DFT results

| formula | space group | system | functional | mean electron mass [m_e] |
|---|---|---|---|---|
| In7GaSe5S3 | Pm | sheet, 2 layers | PBEsol+D3(BJ) | 0.17 |